When TiFeSbO6 [P4_2nm] (temperature: 600 K) is calculated with r²SCAN+U, the frequency ω at which the normalized cumulative κL of 100 nm grains reaches 50% is 108 cm-1 and the frequency ω at which the normalized cumulative κL of 100 nm grains reaches 90% is 292 cm-1. When m = 4 monophosphate tungsten bronze W2O8P is calculated with r²SCAN+U, the distance between the nearest phosphorus and oxygen atoms is 1.52 Å and the distance between the nearest tungsten and oxygen atoms is 1.82 Å.